Calculated properties

Within N12, orthorhombic Al2GaBP4 (Imm2) is found to have a computed band gap of 0.00 eV.

A15 Cr3Ge ((111) plane strained biaxially by -4.5%, remaining dimensions unchanged) was studied in MS-B86bl (remark: doubtful: the average over energy may be far from the value at the Fermi level itself, and can even change the other way), where its density of states within about 0.2 eV of the Fermi level equals 0.644 states/eV per atom.

cubic In7Ti (Fm-3m) was studied in DFT (PBEsol) (remark: doubtful), where its shear modulus (Hill average) equals 6.68 GPa, its Young's modulus (Hill average) equals 19.30 GPa, its elastic constant C44 equals 4.41 GPa, its Poisson's ratio (Hill average) equals 0.444, its longitudinal speed of sound in a polycrystal equals 2.958 km/s and its transverse speed of sound in a polycrystal equals 0.936 km/s.

orthorhombic AlZn5Sc6 (Cmmm) was studied in r2SCAN meta-GGA, where its computed band gap equals 0.00 eV.

BaBi2O4 (Fd-3m) (on the lattice of BaLu2O4) was studied in r2SCAN meta-GGA, where its mean electron mass equals 0.42 m_e.

Within HSE12s, Cr3Si-type PtNb3 ((110) plane strained biaxially by -3%, remaining dimensions unchanged) is found to have a computed band gap of 0.00 eV. As measured, unstrained PtNb3 (A15, Pm-3n) has a band gap of 0 eV (a metal, no gap).

orthorhombic Ga4Ca2Na (Immm) was studied in optPBE-vdW, where its density of states within about 0.2 eV of the Fermi level equals 0.446 states/eV per atom.

orthorhombic Ru5Co (Amm2) was studied in DFT (PBEsol), where its volume equals 12.8 Å³/atom.

BaCu2InSe3S (Cm) (-4.5% uniaxial strain along [010], other dimensions held) was studied in DFT (PBEsol), where its density of states within about 0.2 eV of the Fermi level equals 0.358 states/eV per atom, its energy relative to the unstrained cell equals 18.10 meV/atom and its uniaxial stress, positive in tension equals -5.589 GPa.

NiPbH6 (R-3m) (+2.4% biaxial strain in the (10-10) plane, other dimensions held) was studied in TPSSh, where its computed smallest direct gap equals 3.168 eV.

La2Co2Ge (R-3m) was studied in DFT (PBEsol), where its energy of formation equals -0.32 eV/atom.

Within PET-OMat-S (machine-learned potential), tetragonal Pd6SbTe2 (I4mm) is found to have an elastic constant C44 of 23.17 GPa, a Poisson's ratio (Hill average) of 0.393, a longitudinal speed of sound in a polycrystal of 3.504 km/s, a transverse speed of sound in a polycrystal of 1.473 km/s and an elastic Debye temperature of 184.1 K.

Within rev-vdW-DF2, AuS2Cl (C2221) (+1% uniaxial strain along [100], other dimensions held) is found to have an onset of strong absorption (10 per μm) of 1.301 eV, a reflectance at 589 nm of 49.01 %, a refractive index at 589 nm of 2.631, an extinction coefficient at 589 nm of 2.730, a refractive index at 193 nm of 1.939 and an extinction coefficient at 193 nm of 1.405.

Within HSE06 hybrid DFT, Fr2HfH6 (P-3m1) is found to have an energy of formation of -0.12 eV/atom.

Within r2SCAN meta-GGA, hexagonal RuGe (P63/mmc) (starting from the wurtzite structure) is found to have a density of 7.848 g/cm³, a mean distance to the nearest neighbour of 2.409 Å, a lattice constant a of 4.173 Å, a lattice constant c of 4.874 Å and a shortest distance from Ru to another atom of 2.409 Å.

trigonal Hf3ScC2Se2 (P3m1) was studied in WC (remark: doubtful: it includes the strain energy of another functional's geometry), where its energy of formation equals -1.26 eV/atom.

tetragonal MgRuBa2N (P4/mmm) was studied in r2SCAN meta-GGA, where its density of states within about 0.2 eV of the Fermi level equals 0.554 states/eV per atom, its shear modulus (Hill average) equals 25.37 GPa, its Young's modulus (Hill average) equals 65.50 GPa, its elastic constant C11 equals 87.11 GPa, its elastic constant C12 equals 5.65 GPa and its elastic constant C13 equals 27.59 GPa.

Within PBEsol+DMFT, tetragonal Al2Pt4MnV (P4mm) ([100], [001] shear strain component = +1.5%) is found to have a largest lasting moment of a d shell in the paramagnet of 3.608 μB and a largest instantaneous moment of a d shell of 3.747 μB.

C3H6N10O3 (P1) (at 4 GPa) was studied in rVV10 (remark: doubtful), where its mean electron mass equals 4.67 m_e.

Within r2SCAN meta-GGA, spinel Ge3N4 (under biaxial strain of -1.6% in the (110) plane) is found to have a hole mass (harmonic mean over directions) of 0.876 m_e, a median energy of the optical transitions of 8.691 eV, an energy relative to the unstrained cell of 10.18 meV/atom and a mean in-plane stress, positive in tension of -10.02 GPa.

tetragonal La2Mg (I4/mmm) was studied in DFT (PBEsol), where its elastic Debye temperature equals 181.8 K.

cubic ReLi3H6 (Fm-3m) was studied in PET-OMat-S (machine-learned potential) (remark: without LO-TO splitting), where its top optical phonon equals 2103 cm-1.

Within PET-OMat-S+D3(BJ) (machine-learned potential), hexagonal Ga2TeSe (P63mc) (under biaxial strain of +0.8% in the (0001) plane) (remark: without LO-TO splitting) is found to have a top optical phonon of 283 cm-1.

Within MACE-MPA-0+D3(BJ) (machine-learned potential), LuScTa2N4O2 (Fmm2) is found to have an energy of formation of -1.91 eV/atom.

Within DFT (PBEsol), Nb2PbO6 (C2/c) is found to have a computed smallest direct gap of 2.804 eV.

Within DFT (PBEsol), trigonal MnRaTeO6 (P312) (pressurized to 6 GPa) is found to have a volume of 14.2 Å³/atom.

Within HSE06+BSE, α-CF4 (pressurized to 1 GPa) is found to have a binding energy of the lowest direct exciton of 3.376 eV, an energy of the lowest bright exciton of 9.782 eV and a refractive index at 589 nm with excitons of 1.367.

trigonal Fe5Si (P-3m1) (under biaxial strain of -0.5% in the (0001) plane) was studied in WC, where its net moment equals 1.57 μB/atom.

Within GLLB-SC, wurtzite ZnSe (P63mc) (-1.5% uniaxial strain along [1-100]) is found to have a mean electron mass of 0.12 m_e. When unstrained ZnSe (F-43m) is measured, the electron mass is 0.16 m_e (298 K, density-of-states).

tetragonal Ni2PtMn (P4/mmm) was studied in PET-OMat-S (machine-learned potential), where its elastic constant C44 equals 131.7 GPa, its Poisson's ratio (Hill average) equals 0.260, its longitudinal speed of sound in a polycrystal equals 4.909 km/s, its transverse speed of sound in a polycrystal equals 2.797 km/s and its elastic Debye temperature equals 397.8 K.

Within r2SCAN meta-GGA, orthorhombic Zn2Fe5Si (Cmmm) (remark: not the ground state) is found to have a density of states within about 0.4 eV of the Fermi level of 0.514 states/eV per atom, a spin polarisation near the Fermi level of -11.96 % and a largest spin moment on one atom of 2.527 μB.

Within DFT-LDA, orthorhombic VSe (Pnma) is found to have a density of states within about 0.4 eV of the Fermi level of 0.871 states/eV per atom.